DFT results

crystal	symmetry	functional	remark	ΔE_mix vs. R3 GeSc2TiO6 and R3 GeLu2TiO6 [meV/atom]
rhombohedral GeLuScTiO6	R3	HSEsol	doubtful: it includes the strain energy of another functional's geometry	-9.955